Computed values

Q: What does r2SCAN meta-GGA give for Hf on Al's site next to Zn on Al's site in wurtzite AlN (P63mc) (charge 0) (remark: such values missed their lab check, which had only other elements)?
A: The initial-state Al 2p binding-energy shift from the perfect crystal (one atom 3.9 Å from the defect's centre, the lower in value of 2 sorts there) is -0.20 eV, the initial-state Al 2p binding-energy shift from the perfect crystal (one atom 3.9 Å from the defect's centre, the higher in value of 2 sorts there) is 0.16 eV, the initial-state Al 2p binding-energy shift from the perfect crystal (mean over 2 atoms 4.1 Å from the defect's centre) is -0.24 eV, the initial-state Al 2p binding-energy shift from the perfect crystal (mean over 2 atoms 4.4 Å from the defect's centre) is -0.24 eV and the initial-state Al 2p binding-energy shift from the perfect crystal (one atom 6.3 Å from the defect's centre) is 0.26 eV.